Computed values

- Ga₂Cu₂Ag (P4/mbm, tetragonal), Zn incorporated on the Cu sublattice, substituted fraction x = 1/12: PBEsol substitutional energy 0.53 eV